Simulation summary

single gas-phase pair of neutral Ba and La atoms, lowest-energy state found, with respect to the isolated atoms by scalar-relativistic MP2 (remark: not checked against measurements) → potential energy of interaction with the atoms 0.9 Å apart 520.4 eV, potential energy of interaction with the atoms 1 Å apart 348.9 eV, potential energy of interaction with the atoms 1.1 Å apart 243.7 eV, potential energy of interaction with the atoms 1.2 Å apart 174.1 eV, potential energy of interaction with the atoms 1.3 Å apart 125.8 eV, potential energy of interaction with the atoms 1.4 Å apart 90.71 eV
gas-phase dissociation Ru(OMe)2⁻ → Ru(OMe)⁻ + OCH3 by ωB97M-V//ωB97X-D3(BJ) (remark: not checked against measurements; a ground state's spin is unsure) → dissociation energy D_0 4.02 eV
4H-silicon carbide, O–N defect pair (O_{i}–N_{i}), most stable geometry for each charge state by HSE (remark: not checked against measurements) → CTL (+1/-1) referenced to the valence band edge, cell volume changed hydrostatically by -1.5% 1.622 eV, CTL (+1/-1) referenced to the valence band edge, cell volume changed hydrostatically by +1.5% 1.635 eV, thermodynamic transition level ε(+1/-1) relative to the valence band maximum under -2% biaxial strain in the (001) plane 1.730 eV, thermodynamic transition level ε(+1/-1) relative to the valence band maximum under +2% biaxial strain in the (001) plane 1.362 eV, (+1/-1) charge transition level above the VBM at -1% strain under uniaxial stress along [100], most favorable defect orientation 1.604 eV, (+1/-1) charge transition level above the VBM at +1% strain under uniaxial stress along [100], most favorable defect orientation 1.563 eV
the reaction CH3OH* + Cl* → CH3O* + HCl* on Mo(110) by harmonic transition-state theory on optB88-vdW//rev-vdW-DF2 (remark: the same calculation in rev-vdW-DF2 missed its lab check on barriers; probably too high; no saddle, and the path may rise further) → common logarithm of the rate constant of the forward reaction in s⁻¹ per site, at 200 °C and unit coverages 1.5, common logarithm of the rate constant of the forward reaction in s⁻¹ per site, at 300 °C and unit coverages 3.7, common logarithm of the rate constant of the forward reaction in s⁻¹ per site, at 400 °C and unit coverages 5.2, log10 of the backward rate constant in site⁻¹ s⁻¹ at 300 °C and unit coverages 9.7
Ir(111) (clean surface), Ti atom (bonded to 4 F, and to Ir of the surface) of intact adsorbed TiF4, surface concentration Γ = 0.98 nm⁻² by RPBE ΔSCF on r²SCAN+rVV10 geometries (remark: not checked against measurements; less sure for a transition metal in a compound) → ΔEB(Ti 2p3/2) relative to Ti bound to 4 F in TiF4(g), with the adsorbate-free work function φ added to the Fermi-referenced EB -5.59 eV
amorphous HfO2 with 6.7 OH per nm², reaction O-H* + Hf(NMe2)4 → O-Hf(NMe2)3* + HNMe2 (Hf(NMe2)4 = tetrakis(dimethylamido)hafnium) at a full inhibitor layer of ethanethiol (bound by EtSH + OH* → C2H5S* + H2O; 3.3 per nm²), 1.19 nm² cell, gas at 10 Pa by transition-state theory on r²SCAN+rVV10 (remark: not checked against measurements; from a constrained structure, not a true saddle; one patch of a glass that a learned potential made; with estimated vibrations) → base-10 logarithm of the per-site net rate in s⁻¹ at 150 °C, assuming no competing reactions -9.1, base-10 logarithm of the per-site net rate in s⁻¹ at 250 °C, assuming no competing reactions -8.4, base-10 logarithm of the per-site net rate in s⁻¹ at 350 °C, assuming no competing reactions -7.9
ZrO2(-111) (monoclinic phase, bare surface), etch step CHF3(g) → CHF2 (on 1 O and 1 Zr) + F (on 2 Zr) (CHF3 breaking its C-F bond), 1.33 nm² supercell by rev-vdW-DF2//r²SCAN+rVV10 (remark: not checked against measurements) → adsorption energy E_ads prior to reaction, with negative values for exothermic adsorption -0.54 eV, reaction energy relative to the separated reactants -2.15 eV
V_O near the a-Al2O3/a-InGaZnO4 interface, with the Fermi level at the a-InGaZnO4 VBM and O2 molecules as reference state, 5.1 Å into a-Al2O3 from interface 2, 3 aluminum neighbors by HISS (remark: one site in one model; includes a wider rearrangement of the stack; not converged with the cell's size; a lower structure may be missing; not checked against measurements) → formation energy, charge state +2 -2.84 eV